First-principles data

At the HSE06 level, a (100) slab of TaNiP [Pnma, no. 62] (slab thickness = 12.1 Å) (remark: doubtful: it includes the strain energy of another functional's geometry) shows a surface energy σ of 2.7 J m⁻².

According to GGA-PBEsol, a (11-20) slab of TaMo2CN2 [P-6m2, no. 187] (slab thickness = 5.8 Å) has an average DOS within approximately ±0.2 eV of the Fermi level of 0.556 states/eV per atom.

At the HSE06 level, a neutral Pd-on-Sn antisite (8-fold site) in BaPdSn3 [I4mm, no. 107] (pure-element reservoirs, 25-atom supercell) (remark: doubtful: it includes the strain energy of another functional's geometry) shows a formation enthalpy of 0.3 eV.

According to DD-RSH-CAM, phenacite-type zinc germanate has a computed band gap of 6.2 eV. In experiments on it, the band gap is 4.9 eV (300 K).

At the BEEF-vdW level, a (010) slab of In2Al2PSb3 [Cm, no. 8] (slab thickness = 4.4 Å) shows an E_vac − E_VBM of 5.3 eV.

According to HSE06, MnGaGe [P4/nmm, no. 129] has a computed band gap of 0.0 eV.

At the GGA-PBEsol level, Sn substituting for In (site 2 of 3) in Ba2Zn3In4Ga [C222, no. 21] (1 in every 12 substituted) shows an average DOS within approximately ±0.4 eV of the Fermi level of 0.372 states/eV per atom.

At the GGA-PBEsol level, SrCa3Mg4 [P4/mmm, no. 123] shows an average DOS within approximately ±0.4 eV of the Fermi level of 0.859 states/eV per atom, a Voigt–Reuss–Hill shear modulus of 14.55 GPa, a Hill-averaged Young's modulus of 36.53 GPa, a second-order elastic constant C11 of 52.52 GPa, a second-order elastic constant C12 of 2.29 GPa and a second-order elastic constant C13 of 20.02 GPa.

At the GGA-PBEsol level, a (100) slab of Fe5Ga [C2/m, no. 12] (slab thickness = 10.4 Å) shows a surface energy σ of 2.8 J m⁻².

At the r2SCAN+rVV10 level, a (101) slab of Sc5Ru4In [P4/mmm, no. 123] (slab thickness = 6.3 Å) shows a surface energy σ of 2.3 J m⁻².

According to PET-OMat-S (machine-learned potential), a (10-10) slab of Mg3Sc3Pd2Au [P-62m, no. 189] (slab thickness = 6.2 Å) has a surface energy σ of 1.1 J m⁻².

At the MS1 level, a neutral interstitial S atom in barium disilicide [P6/mmm, no. 191] (36 atoms/cell) shows an average DOS within approximately ±0.4 eV of the Fermi level of 0.484 states/eV per atom.

According to HSE06, a (0001) slab of Mg4PdAu2 [R-3m, no. 166] (slab thickness = 21.9 Å) has a computed band gap of 0.0 eV.

According to LDA, a neutral N vacancy defect in α-lithium magnesium nitride [F-43m, no. 216] (pure-element reservoirs, 48-atom supercell) (remark: doubtful: it includes the strain energy of another functional's geometry) has a formation enthalpy of 5.0 eV.

According to HSE06, Al substituting for Ga in In3Ga2Sb5 [Cm, no. 8] (1 in every 6 substituted) has a computed width of the largest electronic gap close to E_F of 0.453 eV and a computed HOMO-LUMO gap of 0.453 eV.

According to r2SCAN+D3(BJ), ScBi7O4S8 [I4mm] has a hole effective mass (harmonic mean over directions) of 0.191 m_e and a ΔH_mix relative to Bi2OS2 (P4/nmm) and Sc2OS2 (P4/nmm) of -3.925 meV/atom.